Computed values

r²SCAN run on BaK₂Si₄ in Ima2, #46, neutral barium vacancy (16-fold site), relative to the pure elements, supercell of 28 atoms finished: E_f = 3.25 eV
GGA-PBE run on WHfCN in P3m1, #156, neutral nitrogen vacancy, relative to the pure elements, supercell of 36 atoms finished: E_f = 3.45 eV
rev-vdW-DF2 run on NbWTe4 in P-6m2, neutral Te vacancy (next to 3 W), 24-atom cell, from the pure elements finished: E_f = 3.18 eV
r2SCAN+rVV10 run on BiAgS₂ in R-3m, #166, neutral silver vacancy, relative to the pure elements, supercell of 28 atoms (remark: doubtful: it includes the strain energy of another functional's geometry) finished: E_f = 0.44 eV
PET-OMat-S (machine-learned potential) run on Pt₂Si in I4/mmm, #139, neutral platinum vacancy, 24-atom host supercell, Pt-rich regime finished: E_f = 1.66 eV
MACE-MPA-0 (machine-learned potential) run on Al₂Ga₂PSb₃ in R3m, #160, neutral phosphorus vacancy, relative to the pure elements, supercell of 32 atoms finished: E_f = 1.87 eV
r2SCAN+D4 run on MgCdZnTe3 in P3m1, neutral Cd interstitial, 24-atom cell, from the pure elements finished: E_f = 2.28 eV
GGA-PBEsol run on As₂S₃, neutral arsenic vacancy (site 3 of 4) in a sheet, 20-atom host supercell, S-rich regime (remark: doubtful) finished: E_f = 1.11 eV
GGA-PBEsol run on Ag₂BaO₂ in I4₁/amd, #141, neutral silver vacancy, relative to the pure elements, supercell of 30 atoms finished: E_f = 1.08 eV
GGA-PBE run on Mg₃CaO₈ in R-3, #148, neutral antisite calcium on the magnesium sublattice, relative to the pure elements, supercell of 24 atoms (remark: doubtful: it includes the strain energy of another functional's geometry) finished: E_f = 0.39 eV
GGA-PBE run on Zn₃Cd₂MgO₆ in P3m1, #156, neutral interstitial magnesium, relative to the pure elements, supercell of 36 atoms finished: E_f = -0.69 eV
MACE-MPA-0 (machine-learned potential) run on wolframite-type TaInO₄, neutral oxygen vacancy (next to 1 Ta), relative to the pure elements, supercell of 24 atoms finished: E_f = 5.13 eV